Simulation summary

Y2ScZnO (P4/mmm) | r²SCAN | EFG tensor eigenvalue Vzz for Zn -1.86 ×10²¹ V/m² | Zn-site field-gradient asymmetry parameter 0.00 | magnitude of e²qQ/h at the Zn site 5.48 MHz | highest nuclear quadrupole resonance frequency of zinc 1.64 MHz | EFG tensor eigenvalue Vzz for O 0.31 ×10²¹ V/m² | O-site field-gradient asymmetry parameter 0.00
AgCu₄Pd (Cmmm, no. 65) | r²SCAN | EFG tensor eigenvalue Vzz for Pd 0.98 ×10²¹ V/m² | Pd-site field-gradient asymmetry parameter 0.15 | magnitude of e²qQ/h at the Pd site 15.7 MHz | highest nuclear quadrupole resonance frequency of palladium 4.69 MHz | EFG tensor eigenvalue Vzz for Ag 3.95 ×10²¹ V/m² | Ag-site field-gradient asymmetry parameter 0.01
La(OH)Br2 (P21/m) | r2SCAN+rVV10 | EFG tensor eigenvalue Vzz for La -22.3 ×10²¹ V/m² | La-site field-gradient asymmetry parameter 0.24 | magnitude of e²qQ/h at the La site 111 MHz | highest nuclear quadrupole resonance frequency of lanthanum 23.7 MHz | EFG tensor eigenvalue Vzz for O 11.4 ×10²¹ V/m² | O-site field-gradient asymmetry parameter 0.41
Sc3Co2RuSn3 (P-62m) | r²SCAN | EFG tensor eigenvalue Vzz for Sc -0.25 ×10²¹ V/m² | Sc-site field-gradient asymmetry parameter 0.03 | magnitude of e²qQ/h at the Sc site 1.35 MHz | highest nuclear quadrupole resonance frequency of scandium 0.290 MHz | EFG tensor eigenvalue Vzz for Co 6.07 ×10²¹ V/m² | Co-site field-gradient asymmetry parameter 0.37